When trigonal Na$_2$SO$_3$ (space group P$\bar{3}$, trigonal) is calculated with r²SCAN, the ω$_{LO}$,max is 1040 cm⁻¹. We ran r²SCAN on rhombohedral CdZnSeS (space group R3m, rhombohedral) and found that its ω$_{LO}$,max is 303 cm⁻¹. When inverse spinel NiMn$_2$O$_4$ (space group Imma, orthorhombic) is calculated with r²SCAN+U and HSE06, the ω$_{LO}$,max is 680 cm⁻¹. When monoclinic Cu$_2$ZnSiSeS$_3$ (space group Cm, monoclinic) is calculated with r²SCAN, the ω$_{LO}$,max is 515 cm⁻¹. We ran r²SCAN on Ba3In2O6 (space group I4/mmm) and found that its ω$_{LO}$,max is 619 cm⁻¹. When orthorhombic Mg$_2$SbO$_2$(AsO$_4$) (space group Cmcm, orthorhombic) is calculated with r²SCAN, the ω$_{LO}$,max is 989 cm⁻¹. When monoclinic Fe$_2$P$_2$O$_7$ (space group P2$_1$/c, monoclinic) is calculated with r²SCAN+U and HSE06, the ω$_{LO}$,max is 1217 cm⁻¹. We ran r²SCAN on rhombohedral ZnAlPS (space group R3m, rhombohedral) and found that its ω$_{LO}$,max is 498 cm⁻¹. We ran r²SCAN on trigonal SnP$_3$O$_9$ (space group P312, trigonal) and found that its ω$_{LO}$,max is 1352 cm⁻¹. We ran r²SCAN and r²SCAN+rVV10 on PdP2S6 (space group C2) and found that its ω$_{LO}$,max is 596 cm⁻¹. When monoclinic RbBiSiS$_4$ (space group P2$_1$/c, monoclinic) is calculated with r²SCAN and r²SCAN+rVV10, the ω$_{LO}$,max is 579 cm⁻¹. When orthorhombic Sn$_2$O(CN$_2$) (space group Pccn, orthorhombic) is calculated with r²SCAN, the ω$_{LO}$,max is 2170 cm⁻¹. We ran r²SCAN on tetragonal Li$_2$SrGeS$_4$ (space group I$\bar{4}$2m, tetragonal) and found that its ω$_{LO}$,max is 450 cm⁻¹. We ran r²SCAN on AsCs2NaO4 (space group P2_1/m) and found that its ω$_{LO}$,max is 836 cm⁻¹. We ran r²SCAN and r²SCAN+rVV10 on hexagonal Rb$_2$S$_2$ (space group P$\bar{6}$2m, hexagonal) and found that its ω$_{LO}$,max is 192 cm⁻¹. We ran r²SCAN on Sr2Zn2O2SeS (space group P3m1) and found that its ω$_{LO}$,max is 611 cm⁻¹. We ran r²SCAN and r²SCAN+rVV10 on hexagonal Ca$_3$As$_2$P (space group P$\bar{6}$2m, hexagonal) and found that its ω$_{LO}$,max is 297 cm⁻¹. We ran r²SCAN+U and HSE06 on monoclinic Ca$_2$YWO$_6$ (space group P2$_1$/c, monoclinic) and found that its ω$_{LO}$,max is 740 cm⁻¹. When BaAgBiS3 (space group P21/m) is calculated with r²SCAN and r²SCAN+rVV10, the ω$_{LO}$,max is 270 cm⁻¹. We ran r²SCAN on triclinic Y$_4$Zr$_3$O$_{12}$ (space group P1, triclinic) and found that its ω$_{LO}$,max is 718 cm⁻¹. We ran r²SCAN and r²SCAN+rVV10 on tetragonal In$_2$AlAs$_3$ (space group I$\bar{4}$m2, tetragonal) and found that its ω$_{LO}$,max is 362 cm⁻¹. When orthorhombic SrY$_2$O$_4$ (space group Cmcm, orthorhombic) is calculated with r²SCAN, the ω$_{LO}$,max is 615 cm⁻¹. We ran r²SCAN on double perovskite Sr$_2$ZnMoO$_6$ (space group I4/m, tetragonal) and found that its ω$_{LO}$,max is 751 cm⁻¹. We ran r²SCAN on CrVO4-type InPO4 (space group Cmcm) and found that its ω$_{LO}$,max is 1202 cm⁻¹. When monoclinic NH$_4$Ni(HCO$_2$)Cl$_2$ (space group C2/c, monoclinic) is calculated with r²SCAN+U+rVV10 and HSE06, the ω$_{LO}$,max is 3422 cm⁻¹. We ran r²SCAN on monoclinic NdY$_3$S$_6$ (space group P2$_1$/m, monoclinic) and found that its ω$_{LO}$,max is 364 cm⁻¹. We ran r²SCAN and r²SCAN+rVV10 on GaSeS (space group P1) and found that its ω$_{LO}$,max is 421 cm⁻¹. We ran r²SCAN+U and HSE06 on orthorhombic Ca(VO)$_2$(PO$_4$)$_2$ (space group Fdd2, orthorhombic) and found that its ω$_{LO}$,max is 1159 cm⁻¹. When β-MnTe$_2$O$_5$ is calculated with r²SCAN+U and HSE06, the ω$_{LO}$,max is 782 cm⁻¹. When AlLa3MnS7 (space group P6_3) is calculated with r²SCAN and HSE06, the ω$_{LO}$,max is 495 cm⁻¹. We ran r²SCAN and r²SCAN+rVV10 on orthorhombic BaMgS$_2$ (space group Pnma, orthorhombic) and found that its ω$_{LO}$,max is 436 cm⁻¹. When trigonal CaAg$_5$SbO$_6$ (space group P$\bar{3}$1c, trigonal) is calculated with r²SCAN, the ω$_{LO}$,max is 633 cm⁻¹.